Simulation summary

## product complex of the gas-phase protolysis Ru(EtCp)(dmpd) + CH3OH → Ru(CH3O)(EtCp) + Hdmpd, singlet; Hdmpd: 2,4-dimethyl-1,3-pentadiene, dmpd: 2,4-dimethylpentadienyl
PBE0-D3(BJ)//ωB97X-D3(BJ) results
remark: not checked against measurements
enthalpy at 298 K relative to the separated reactants: 43.9 kJ/mol

## reactant-complex minimum on the gas-phase potential energy surface for Si(CH3)3(OCH3) + SiH3OH → Si(CH3)3(OSiH3) + CH3OH, singlet; second reactant: a molecular model of a lone silanol, in its smallest model; surface modeled: silica
r²SCAN-D4//ωB97X-D3(BJ) results
remark: not checked against measurements
enthalpy at 298 K relative to the separated reactants: -30.5 kJ/mol

## reactant complex of the gas-phase abstraction Ru(PhEt)(chd) + H → Ru(cyclo[CH2CHCHCHCHCH])(PhEt) + H2, doublet; PhEt: ethylbenzene, chd: 1,3-cyclohexadiene
ωB97M-V//ωB97X-D3(BJ) results
remark: not checked against measurements
enthalpy at 298 K relative to the separated reactants: -77.7 kJ/mol

## product complex of the gas-phase ligand exchange Sn(N(CH3)2)4 + AlH3 → SnH(N(CH3)2)3 + AlH2(N(CH3)2), singlet spin state
ωB97M-V//ωB97X-D3(BJ) results
remark: not checked against measurements
enthalpy at 298 K relative to the separated reactants: -241.8 kJ/mol